First-principles data

Formula, Space group, Method, Volume [Å³/atom]
Ta4Ir5P5, I-4, r2SCAN meta-GGA, 18